First-principles data

* Sr2FeGeO6 (Fm-3m): r²SCAN+U net spin moment 0.41 μB/atom
* CuZnGe2O6 (C2/c, No. 15): r²SCAN net spin moment 0.00 μB/atom
* NpNTe (P4/nmm, No. 129): r²SCAN+rVV10 net spin moment 0.00 μB/atom
* KLiNbBr6 (C2/c, No. 15): r²SCAN+rVV10 net spin moment 0.11 μB/atom
* TiTa3Mn4 (P4/mmm, No. 123): r²SCAN net spin moment 0.06 μB/atom
* Zn2CoWO6 (R3, No. 146): r²SCAN+U net spin moment 0.00 μB/atom
* Hf5MnCo4 (P4/mmm, No. 123): r²SCAN net spin moment 0.32 μB/atom
* TlPbFe2I8 (P1): r²SCAN+U+rVV10 net spin moment 0.00 μB/atom
* PbGdAgS3 (C2/m, No. 12): r²SCAN net spin moment 0.00 μB/atom
* V2WSe2S4 (P3m1): r²SCAN+rVV10 net spin moment 0.22 μB/atom
* CsCr3S5 (C2/m, No. 12): r²SCAN net spin moment 0.33 μB/atom
* Pt2TiAl (Pmmm, No. 47): r²SCAN net spin moment 0.00 μB/atom
* Ni2InSnO6 (R3, No. 146): r²SCAN+U net spin moment 0.30 μB/atom
* GdBiCuO4 (I4mm): r²SCAN+U+rVV10 net spin moment 0.00 μB/atom
* Cs2BeVS4 (Fddd, No. 70): r²SCAN+rVV10 net spin moment 0.12 μB/atom
* Cr2SnTe4 (Fd-3m, No. 227): r²SCAN+rVV10 net spin moment 0.91 μB/atom